According to r2SCAN ΔSCF on r2SCAN+rVV10 geometries, an O atom (bonded to C and Si; one of 3 alike) of intact adsorbed Si(OEt)4 on SiO$_2$ (amorphous, dried, strained and exposed Si, free OH: 1.4/nm²) (at a coverage of 0.69/nm²) (remark: not checked against measurements; one small patch, and a learned potential made the glass; the surface is metastable, as it has a lower form; at best metastable, as a reacted form is lower) has an O 1s core-level shift relative to O bonded to C and Si in gas-phase TEOS of 1.15 eV, an initial-state part of the O 1s shift (relative to O bonded to C and Si in gaseous Si(OEt)4) of 1.71 eV and a final-state (screening) part of the O 1s shift (relative to O bonded to C and Si in gaseous Si(OEt)4) of -0.56 eV.
At the optB86b-vdW on r2SCAN geometries level, iron diffusing by the vacancy mechanism in TiTaN$_2$ (titanium tantalum nitride) in #141 (atomically ordered alloy, impurity substituting for nitrogen and paired with a vacant nitrogen site) (remark: the same calculation in r2SCAN missed its lab check; diffusion in real samples may be far faster) shows an activation energy of diffusion with equilibrium vacancies, referenced to N$_2$ of 4.31 eV.
At the r2SCAN ΔSCF on r2SCAN+rVV10 geometries level, an Al atom (in C4H10AlO; bonded to O and C, and to Cl of the surface) of reacted AlMe2(OiPr) (split into C4H10AlClO (with Cl from the slab, with no bond to the surface) and CH3 (on Ge)) on Si$_{0.5}$Ge$_{0.5}$(100)-(2×1) with the dangling bond of every dimer atom saturated by one Cl (at a coverage of 0.82/nm²) (remark: its lab check passed, but had no case like this; one random arrangement of the alloy; its calibration, in a metal, may not carry over; other products may be lower) shows an Al 2p3/2 binding energy (referenced to the vacuum level of the adsorbate-free surface, calibrated to one measured line) of 79.65 eV.
At the PBEsol level, the band of the symmetric N-H stretch of weakly hydrogen-bonded NH2 bonded to Hf and Si (one mode per cell) at the reacting site before the step N-HfCl3* + N2H4 → N-HfCl2(NHNH2)* + HCl (earlier: HfCl4 binds at N-H and loses Cl as HCl) on β-Si3N4(0001) with 6.0 NH2 and 6.0 NH per nm² (1.5 nm² cell) (remark: not checked against measurements; rough, from few k-points) shows an I$_{IR}$ per cell (in-plane, x + y) of 200 km/mol.
At the HSE06 on r2SCAN geometries level, an O atom (bonded to 4 In; 3.34 Å from the defect) at an O vacancy (charge 0; the missing O was bonded to 2 In and 1 Ga; nearest metals Ga at 1.5 Å, In at 1.6 Å, In at 2.3 Å, In at 3.2 Å and In at 3.5 Å) in non-crystalline In–Ga–Zn oxide with [In]:[Ga]:[Zn] = 10:1:1 (remark: such values missed their lab check; a learned potential made the glass) shows an oxygen-17 quadrupolar coupling C_Q of 0.76 MHz.
At the r2SCAN on r2SCAN+rVV10 geometries level, a surface Zn atom (bonded to H and 2 O; 0.3 Å above the adsorbate-free surface's top heavy atom) beside reacted Si2H6 (split into H4Si2 (on O and Zn) and 2 × H (on Zn)) on clean (10-10) surface of wurtzite ZnO (at a coverage of 0.75/nm²) (remark: other products may be lower) shows a net Bader charge of the zinc atom in the ground state of 1.02 e and a Bader charge of Zn with the core hole (hole charge included) of 1.62 e.
According to PBEsol ΔSCF on r2SCAN+rVV10 geometries, a surface Co atom (bonded to 7 Si, and to Ti of the adsorbate; 0.5 Å below the adsorbate-free surface's top heavy atom) beside intact adsorbed TiI4 on CoSi$_2$(111) (bare, Si-Co-Si termination) (at a coverage of 0.91/nm²) (remark: its lab check passed, but had no case like this; partly dissociated, with a bond stretched by over 18%; its calibration, in a metal, may not carry over; at best metastable, as a reacted form is lower) has a Co 2p3/2 binding energy (referenced to the Fermi level, calibrated to one measured line) of 778.85 eV.
At the r2SCAN molecular dynamics level, the recoil ejection of SiHCl2 from the surface of HCl-treated Si(111) (starting termination of one H per top Si, uptake of 5.2 HCl per nm²) (4.954 eV center-of-mass recoil of SiHCl$_2$ along the outward normal, with its Si atom 2.82 Å below the highest atom and 1 Si-Si bond to the substrate, cell area 1.15 nm², T = 0 K, one trajectory) shows a maximum displacement magnitude among slab atoms when the SiHCl$_2$ has just cleared the surface of 3.60 Å.